[optB88-vdW//rev-vdW-DF2] the reaction cyclo[CH(SiH3)CHCHCHCH]* → (Cp)* + SiH3* on Si-terminated C49-TiSi2(021) (axes a < c < b) (remark: not checked against measurements): energy of reaction with all species adsorbed separately = -0.13 eV
[rev-vdW-DF2] elementary step cyclo[C(CHCH)CHCHCHCH]* → cyclo[C(CHCH)CCHCHCH]* + H* on the Ir(211) surface (remark: not checked against measurements): energy of reaction with all species adsorbed separately = -0.27 eV
[rev-vdW-DF2] conversion of adsorbed CH3C(CH2)O and adsorbed oxygen into adsorbed CH2C(CH2)O and adsorbed OH on Ru(10-15) (remark: not checked against measurements): energy of reaction with all species adsorbed separately = 0.06 eV
[RPBE//rev-vdW-DF2] *SiHBr2 → *SiHBr + *Br on Mo3Si(110) (Si-terminated) (remark: not checked against measurements): energy of reaction with all species adsorbed separately = -0.27 eV
[optB88-vdW//rev-vdW-DF2] *C2H6 → *C2H5 + *H on NbSi2(10-12) (Si-terminated) (remark: not checked against measurements): energy of reaction with all species adsorbed separately = -0.32 eV
[rev-vdW-DF2] the reaction SiHF3* → SiHF2* + F* on Si-terminated MnP-type RhSi(011) (axes b < a < c) (remark: not checked against measurements): energy of reaction with all species adsorbed separately = -1.10 eV
[rev-vdW-DF2//r2SCAN+rVV10] bare m-ZrO2(-111) surface, etch step (*F)3(*O)2(*OH)ZrF → the surface without it + ZrF4(g) (ZrF4 leaving; once the site has reacted with 4 HF), 1.33 nm² surface cell (remark: not checked against measurements): reaction energy to the separated products = 3.23 eV
[HSE06-D3(BJ)//r2SCAN+rVV10] otherwise clean Si0.25Ge0.75(001)-2×1, reaction H* + H* → H2(g) (recombinative desorption) at the two atoms of one dimer (Si-H and Si-H), 2.51 nm² cell (remark: not checked against measurements; one random arrangement of the alloy): reaction energy to the separated products = 1.97 eV, ΔEr to the adsorbed product state, prior to desorption = 1.89 eV, energy needed to release the adsorbed product into the gas phase = 0.08 eV
[HSE06-D3(BJ)//r2SCAN+rVV10] amorphous Ta2O5 with 4.7 OH per nm², reaction Ru(EtCp)(NC4H4) → RuC11H13N(H)* (in which the surface's O-H bond parts, with what it took from the surface in brackets; Ru(EtCp)(NC4H4) = (ethylcyclopentadienyl)(pyrrolyl)ruthenium), 1.27 nm² cell (remark: not checked against measurements; one patch of a glass that a learned potential made; the path is probably at a poor site; the slab has a lower form): E(adsorbed products) − E(separated reactants) = -1.95 eV
[RPBE//rev-vdW-DF2] *CH3CC → *CH2CC + *H on RuAl(100) (Al-terminated) (remark: not checked against measurements): energy of reaction with all species adsorbed separately = 0.36 eV
[r2SCAN+rVV10] bare Cu(111) slab, reaction MoCl5 → MoCl5* (between the inhibitors) at a full inhibitor layer of butanethiol (bound by BuSH → C4H9S* + ½ H2; 6.1 per nm²), less one molecule per cell,, 1.48 nm² supercell (remark: not checked against measurements): E(adsorbed products) − E(separated reactants) = -1.97 eV
[PBE0-D3(BJ) on r2SCAN+rVV10 geometries] phosphosilicate glass (PSG) with P:Si = 1:8 (Si32P4O74 model), reaction Si-O + NH3 → Si-NH2 + H-O of one molecule with one Si-O bond, single site chosen for low TS energy, bond length: 1.65 Å, attacked Si coordination: 4 O, leaving O coordination: 1 P + 1 Si, bond angle at that O: 153° (remark: the same calculation in r2SCAN+rVV10 missed its lab check on reaction energies; the glass is a bond-switching model): reaction energy relative to the gas-phase molecule and the pristine glass (negative = exothermic) = 0.31 eV
[rev-vdW-DF2] the reaction Al(CH3)2Cl2* + ScCl2* → Al(CH3)Cl2* + Sc(CH3)Cl2* on Al/Sc-terminated Al3Sc(111) (remark: this method puts whole depositions too far uphill): energy of reaction with all species adsorbed separately = -0.36 eV
[HSE06-D3(BJ)//r2SCAN+rVV10] OH-covered Cu2O(100) (5.6 bridging OH per nm²), a model for native Cu oxide, reaction Mo(C6H6)2 → Mo(C6H6)* + C6H6, 1.43 nm² supercell (remark: not checked against measurements; a structure isn't fully relaxed): ΔEr for non-interacting reactants going to non-interacting products, with the surface annealed = 0.24 eV
[optB88-vdW//rev-vdW-DF2] reaction Co(Cp)* → Co* + (Cp)* on Si-terminated CoSi2(111) (remark: this method puts whole depositions too far uphill): energy of reaction with all species adsorbed separately = 1.10 eV
[rev-vdW-DF2] reaction Ti(HN(CH3)2)N* → TiN* + HN(CH3)2* on N/Ti-terminated TiN(100) (remark: this method puts whole depositions too far uphill): energy of reaction with all species adsorbed separately = 0.34 eV